Task: estimate the DD-PBE0 on HSE06 geometries result for the point defect C_i in zinc-blende gallium monoarsenide (charge +1, spin 1/2, about C2v symmetry, nucleus: As with 4 Ga at 2.43 to 2.46 Å, 5.55 Å from the atom with the most spin, mean of 4 alike) (remark: the isotropic part lacks core polarization).
Answer: Fermi contact hyperfine constant of ⁷⁵As 19.5 MHz and ⁷⁵As anisotropic hyperfine constant b (A∥ = a + 2b) 4.61 MHz